Interstitial H in zinc-blende ZnSe in F-43m (charge +1, atom: Se with 1 H at 1.48 Å and 3 Zn at 2.53 Å, 1.5 Å from the defect) was studied in r2SCAN ΔSCF (remark: such values missed their lab check, which had only other elements), where its core-level Se 3d binding-energy shift (relative to the perfect crystal) equals 1.45 eV, its initial-state part of the Se 3d shift (relative to the perfect crystal) equals 1.26 eV and its final-state (screening) part of the Se 3d shift (relative to the perfect crystal) equals 0.19 eV.

Within DD-PBE0 on HSE06 geometries, an O–Y defect pair (O_i–Y_La) in A-lanthanum(III) oxide (charge -1, spin 1/2, about Cs symmetry, nucleus: La with 7 O at 2.35 to 2.73 Å, 3.93 Å from the atom with the most spin) (remark: this charge is never the stable one; the isotropic part lacks core polarization) is found to have an isotropic ¹³⁹La hyperfine coupling a of 23.3 MHz and an axial ¹³⁹La hyperfine coupling b (A∥ = a + 2b) of 10.6 MHz.

Within r2SCAN on HSE06 geometries, vanadium (V, which isn't a vacancy) on C's site in C in Fd-3m (charge -1, spin 1, about Td symmetry, nucleus: C with 4 C at 1.52 to 1.55 Å, 3.92 Å from the atom with the most spin, mean of 12 alike) (remark: in a test radical the isotropic part was over 25% off the all-electron value) is found to have an isotropic ¹³C hyperfine coupling a of 0.06 MHz and an axial ¹³C hyperfine coupling b (A∥ = a + 2b) of 0.34 MHz.

Within DFT-PBEsol, cubic lithium fluoride in Fm-3m, #225 (fully relaxed (110)[1-10] shear deformation) (remark: not checked against measurements; in r2SCAN an instability sets in before the peak) is found to have an engineering shear strain at the peak stress of 24.5 %.

NH2NH on the DMBD-covered Ru(10-15) surface (1.2 DMBD nm⁻²) (1.69 nm² cell, dmbd: 2,3-dimethylbutadiene) was studied in optB88-vdW//rev-vdW-DF2 (remark: the same calculation in rev-vdW-DF2 missed its lab check on clean surfaces; the clean surface was searched harder than the layer; the clean surface's cell may differ in width), where its change in adsorption energy from the clean surface (positive if weaker) equals 0.20 eV.

Within optB88-vdW//rev-vdW-DF2, the reaction CH3CH* → CH2CH* + H* on Al/Ru-terminated RuAl(110) (remark: not checked against measurements) is found to have a reaction energy (each species adsorbed separately) of -0.32 eV.

Within transition-state theory on r2SCAN+rVV10, the reaction Cl* + SiMe3* → SiMe3Cl (ligand's removal by a reducing agent's fragment; following SiMe3Cl → SiMe3* + Cl*; the grafted Si is bonded to three Ta of the surface) on clean Ta(110) (1.23 nm² slab cell) (remark: not checked against measurements; the products lie above the transition state) is found to have a log10 of the rate constant of crossing the barrier in s⁻¹ (100 °C) of -18.5, a log10 of the rate constant of crossing the barrier in s⁻¹ (200 °C) of -11.7, a log10 of the rate constant of crossing the barrier in s⁻¹ (300 °C) of -7.3 and a log10 of the rate constant of crossing the barrier in s⁻¹ (400 °C) of -4.2.

Within DFT-HSE06, Sc on Al's site next to a vacancy of Al in wurtzite AlN in P63mc (net spin 1 μB at charge -2 and 0 μB at charge -3, in a metastable form at charge -2) (remark: such energies were too low in their lab check) is found to have a vertical emission energy if radiative (electron capture at charge -2) of 2.00 eV, a vertical photoionization energy (electron release from charge -3) of 3.55 eV, a vertical emission energy if radiative (hole capture at charge -3) of 2.05 eV and a vertical photoionization energy (hole release from charge -2) of 3.60 eV.